DFT results

The (0001) face of trigonal Sc₃HfHgB₇ [No. 164] was studied in r2SCAN, where its work function equals 4.34 eV.

Within PBEsol, the (111) surface of Y4Sb3O [P4/nmm] is found to have a work function of 3.69 eV.

Within r2SCAN, the (112) face of orthorhombic Fe₃Ni [No. 65] is found to have a work function of 4.85 eV.

Within r2SCAN, the (112) face of tetragonal YB₂C₂ [No. 127] is found to have a work function of 2.59 eV.

The (411) surface of Pd4Pt4Bi [I4/mmm] was studied in r2SCAN+rVV10, where its work function equals 5.07 eV.

Within r2SCAN+rVV10, the (0001) face of trigonal NaTi₅O₄ [No. 164] is found to have a work function of 2.93 eV.

The (150) face of orthorhombic CaPrGe₃ [No. 63] was studied in r2SCAN, where its work function equals 3.14 eV.

The (001) face of monoclinic Zn₂SnO₂ [No. 10] was studied in r2SCAN+rVV10, where its work function equals 4.21 eV.

Within r2SCAN, the (0001) surface of TaCo3 [P63/mmc] is found to have a work function of 4.79 eV.

The (101̄1) face of hexagonal Mo₂Tc₂C₃ [No. 194] was studied in PBEsol, where its work function equals 4.93 eV.

The (310) face of cubic HfZn [No. 221] was studied in r2SCAN, where its work function equals 3.96 eV.

Within r2SCAN, the (211) face of L12 Fe₃Ge is found to have a work function of 4.46 eV.